Computed values

Calculations on an In atom (with a share of the trapped electrons; neighbours O at 2.14, 2.19, 2.23, 2.27 and 2.44 Å; nearest metal Ga at 3.14 Å; 2.06 Å from the defect) at an O vacancy (charge 0; the missing O was bonded to 2 In and 2 Ga; nearest metals Ga at 1.6 Å, In at 2.1 Å, Ga at 2.2 Å, In at 2.4 Å and Ga at 3.4 Å) in amorphous indium-gallium oxide (2:1 In:Ga) with r2SCAN (remark: a learned potential made the glass; the structure isn't a minimum in HSE06) yield an additional s electron count in the atom's sphere compared with its defect-free value of 0.05.
Calculations on an N atom with a dangling bond and two back bonds to Si near the boundary between nitridated SiO₂ and the (001) Si substrate (1.9 Å into the amorphous SiO2 from interface 2, total charge 0, reaction: N• + H2 → N-H + H) with HSE06 (remark: one path at one site in one model; not checked against measurements) yield a reaction energy from isolated reactants to isolated products of -0.64 eV.
With LAK on r²SCAN geometries, we obtain for an O atom (bonded to 2 Ga at 1.79 Å) in amorphous gallium-zinc oxide (5:1 Ga:Zn) (pristine, quenched model 8) (remark: such values missed their lab check; a learned potential made the glass; the sign means little, as η is near 1) an electric quadrupole coupling constant C_Q of the O-17 nucleus of 4.07 MHz.
Calculations on the etch step (*O)2Si(OH)2 + H2O(g) → (*O)Si(OH)3 + *OH (H2O breaking the Si-O back bond, with a neighbouring group of the surface as the proton's relay; once the site has reacted with 1 H2O) on α-quartz SiO2(10-10) with 7.6 vicinal silanols per nm² (1.31 nm² cell) with rev-vdW-DF2//r²SCAN+rVV10 (remark: not checked against measurements) yield a reactant adsorption energy (negative if bound) of -0.63 eV, a ΔE (separated reactants → product) of 0.02 eV and a reaction energy from separated reactants to product at the most favorable site found of -0.31 eV.
With HISS, we obtain for Rh substituting for Ga in CuAu-type In₀.₅Ga₀.₅As (total magnetization (μB): 1 for q = +1, 2 for q = 0) (remark: the spin is unsure) a mass-weighted lattice relaxation ΔQ between the +1 and 0 charge states of 2.74 amu^½ Å and a largest atomic displacement between the +1 and 0 charge states of 0.12 Å.
With HISS, we obtain for In substituting for Hf near the a-HfO₂/a-InGaZnO₄ interface (d = 5.7 Å from interface 1 into a-HfO₂, local coordination 7 × O) (remark: one site in one model; involves a charge at which the stack's own anions bond to each other; not converged with the cell's size; the same calculation in HSE06 missed its lab check) an ε(+1/-1) − E_VBM, a-InGaZnO₄ of 2.31 eV.
Calculations on HiPr-amd adsorbed on Al-terminated Ni2Al3(10-11) (HiPr-amd: N,N'-diisopropylacetamidine) with RPBE//rev-vdW-DF2 (remark: the same calculation in rev-vdW-DF2 missed its lab check) yield an Ead (negative = bound) of -0.45 eV and a formation energy relative to CH₄(g), NH₃(g) and H₂(g) of 7.80 eV.
With optB88-vdW on rev-vdW-DF2 geometries, we obtain for an ordered monolayer of the amine C6H7N (R-NH2 → RNH2*, R = phenyl) on bare Ru(10-10) (4.36 molecules per nm², 2 per cell) (remark: not checked against measurements) a per-molecule reaction energy ΔEr (from the uncoated surface and gaseous reactant, ΔEr < 0 favorable) of -1.50 eV.
Calculations on Zr on Y's site next to a vacancy of O in cubic Y2O3 in Ia-3 (in its lowest form at each charge) with HSEsol (remark: not checked against measurements) yield a trap level Et − Ev (+/0) of 5.01 eV, a d(ET − EV)/dp, +1/0 level of 15 meV/GPa and a shift per unit pressure of the (+1/0) trap depth measured from the conduction band edge, EC − ET of 12 meV/GPa.
Calculations on the AlH(CH₃)₂ adsorbate on the IrAl(110) slab with mixed Al–Ir termination and a pre-existing adlayer of 2.9 PF₃ units per nm² (in-plane cell area 1.02 nm²) with r²SCAN+rVV10//rev-vdW-DF2 (remark: the same calculation in rev-vdW-DF2 missed its lab check on clean surfaces; a bond is so stretched that an adsorbate may be little more than its pieces; it may split as it lands) yield a change in adsorption energy relative to the clean surface (positive = weaker binding) of 0.14 eV.
Calculations on the complex between the products SiF₂(OCH₃)₂ and HF of the gas-phase SiF₃OCH₃ + CH₃OH protolysis (calculated as a singlet) with ωB97X-D3(BJ) yield a S − S(separated reactants) at 298 K and 1 bar of -138.3 J/(mol K) and an overall charge on the first reactant's atoms by Hirshfeld (stockholder) partitioning of -0.11 e.
With r²SCAN with half a core hole, we obtain for an O atom (neighbours Ga at 1.83 Å (which has 4 O), Zn at 1.92 Å (4 O), Zn at 1.92 Å (4 O); 3.45 Å from the defect) at an O vacancy (charge +2; the missing O was bonded to 4 Zn; nearest metals Zn at 2.2 Å, Zn at 2.5 Å, Zn at 2.6 Å, Ga at 3.3 Å and Ga at 3.6 Å) in amorphous InGaZnO_x (In/Ga/Zn molar ratio 1/1/2) (spectrum broadened by 1 eV, photon energies calibrated using the experimental ZnO peak) (remark: not checked against measurements; a learned potential made the glass) a maximum cross-section σ_max of the 1st of 2 O K-edge absorption peaks of 1.28 Mb and a σ_peak (O K-edge, 2nd of 2 peaks) of 0.54 Mb.
With HSE06 ΔSCF, we obtain for a Si atom (bonded to 4 O at 1.58 to 1.69 Å; 2.3 Å from the defect's centre; 2.4 Å into the amorphous SiO2 from the interface at the N face (000-1) of GaN) at interstitial H (charge +1; 3.4 Å into the amorphous SiO2 from the interface at the N face (000-1) of GaN) in a stack of SiO₂ on polar GaN surfaces (remark: atoms' shifts narrowly missed their lab check; one small model of the interface; the frozen core made Si's shifts 12% too large in test molecules) a Si 2p BE shift vs. the same atom without the defect of 1.70 eV.
With rev-vdW-DF2, we obtain for an ordered monolayer of the phosphonic acid C18H39O3P (R-PO(OH)2 → RPO3* + H2, R = octadecyl) on bare Rh(111) (3.22 molecules per nm², 1 per cell) a number of gauche defects in the tails of 0 per cell, a mean number of surface anchoring bonds of 3 per molecule and a mean bond length between adsorbate O and surface Rh of 2.04 Å.
Calculations on Be on In's site next to N on P's site in zinc-blende InP in F-43m (charge +2, Cs symmetry, local vibrational mode: the 4th highest of 9 found about its light atoms) with r2SCAN yield a harmonic wavenumber of 371 cm-1 and a harmonic frequency ω with nitrogen-15 substituted for the defect's nitrogen-14 atom of 370 cm-1.
With DD-PBE0, we obtain for a single H trapped at an O vacancy in amorphous In–Sn–O with an In:Sn cation ratio of 5:1 (no. of sampled sites that can trap electrons: 7, Fermi level position: CBM) (remark: a learned potential made the glass; not checked against measurements) a fraction of sites for which q = +1 is the stable charge state of 100 %.